Simulation summary

Calculations on a neutral tantalum-site vacancy (site 1 of 3) in zirconium tantalum carbide (ZrTa₅C₆) (P3̄m1, No. 164) (periodic cell with 36 atoms) with GGA-PBE yield a density of states within about 0.4 eV of the Fermi level of 0.284 states/eV per atom.

Calculations on the (001) surface plane of naumannite (Ag₂Se) (film thickness 15.4 Å) with GGA-PBE yield a surface energy of 0.3 J/m².

With PET-OMat-S (machine-learned potential), we obtain for the (010) surface of NaY2ScS4 (C2/m) (3.9 Å film) a surface energy of 0.8 J/m².

With HSE06@PBE, we obtain for a (001) film of MgO (about 8 Å thick) a calculated band gap of 5.2 eV.